We ran r²SCAN+rVV10 on BaHfS₃ (C2/m) and found that its elastic constant C44 is 3.0 GPa, its elastic constant C55 is 18.8 GPa, its elastic constant C66 is 24.2 GPa, its elastic constant C15 is 4.8 GPa, its elastic constant C25 is 5.1 GPa and its elastic constant C35 is 8.4 GPa. When AgRhF₆ (P2₁/c) is calculated with DFT-r2SCAN, the hole effective mass at 12 degrees from the direction perpendicular to the ab plane is 3.7 m_0, the hole effective mass mh* at 12° from [100] is 6.6 m_0 and the effective hole mass parallel to b is 7.2 m_0. We ran r²SCAN+U on Sr₃Ni₂O₆ (I4/mmm) and found that its N_4d(EF) of Sr in states/(eV·Sr atom) is 0.024, its N_3d(EF) of Ni in states/(eV·Ni atom) is 0.32 and its N_2p(EF) of O in states/(eV·O atom) is 0.37. We ran DFT-r2SCAN on Ni₉Al₂Sn (P4/mmm) and found that its optical reflectivity R at 450 nm is 59 %, its optical reflectivity R at 550 nm is 67 %, its optical reflectivity R at 633 nm is 68 % and its optical reflectivity R at 650 nm is 68 %. When K₂Tl₃Cl₅ (C2/m) is calculated with r²SCAN+rVV10, the nearest-neighbour bond length d(Tl–Cl) is 3.00 Å and the nearest-neighbour bond length d(K–Cl) is 3.18 Å. When Y₂PtSe (Cmcm) is calculated with DFT-r2SCAN, the wavelength of the reflectance dip is 630 nm and the reflectivity at the dip is 31 %. We ran DFT-r2SCAN on MnPd4Au4 (I4/mmm) and found that its imaginary dielectric function ε2 (interband only) at 3 eV is 12 and its imaginary dielectric function ε2 (interband only) at 5 eV is 4.8. We ran r²SCAN+U on KNaV₄O₉·2H₂O (C2/c) and found that its heat of formation is -2.07 eV atom⁻¹. We ran DFT-r2SCAN on Ca₄MgPt (F-43m) and found that its Fermi-level DOS including spin-orbit effects is 0.68 per eV per atom and its cohesive energy with SOC is 2.97 eV atom⁻¹. We ran DFT-r2SCAN on WTe3O12 (P2) and found that its me*[010] is 0.53 m_0, its electron m* at 3° relative to the a–b plane normal is 0.55 m_0 and its electron effective mass in a direction tilted 3 degrees from the a axis is 0.85 m_0. We ran DFT-r2SCAN on Sr3Ga10TiO20 (C2/m) and found that its shear modulus is 50.4 GPa, its Young modulus is 131 GPa, its transverse contraction ratio is 0.30, its mass per unit volume is 5.04 g/cm^3, its modulus of hydrostatic compression is 107 GPa and its universal elastic anisotropy index is 0.51. When MgAu2Sb (P4/mmm) is calculated with DFT-r2SCAN, the intraband plasma frequency is 5.83 eV, the Fermi-surface rms average of vF is 9.72 ×10⁵ m/s, the figure of merit ρ0λ is 14.9 ×10⁻¹⁶ Ω m², the lowest free-carrier plasma energy is 3.57 eV, the maximum plasma frequency is 6.68 eV and the ρ0λ along the best axis is 11.6 ×10⁻¹⁶ Ω m². We ran r²SCAN+U shifted to the HSE06 gap on BaYb₂NiO₅ (Immm) and found that its n (E ∥ a, λ = 589 nm) is 2.01, its index of refraction along b at a wavelength of 589 nm is 2.05 and its refractive index along the c axis at 589 nm is 2.11. When Fr₂MnTiS₄ (Fddd) is calculated with r²SCAN+rVV10, the size of the S NMR quadrupolar coupling CQ is 3.62 MHz and the frequency of the uppermost S NQR line is 1.82 MHz. When Sr₆Ga₂RuO₁₂ (C2/m) is calculated with DFT-r2SCAN, the DOS effective mass md* of the conduction band is 5.9 m_0, the NC (300 K) is 3.6e+20 cm⁻³, the splitting between the lowest CB and the next like-spin CB is 0.67 eV, the effective hole mass is 16 m_0, the m*_DOS,h is 16 m_0 and the valence-band effective DOS at room temperature is 1.6e+21 cm⁻³. When Cs2CuH3 (P63/mmc) is calculated with r²SCAN+rVV10 shifted to the HSE06 gap, the index of refraction at 589 nm for light polarized perpendicular to the c-axis is 1.94 and the refractive index along the c axis at 589 nm is 1.93.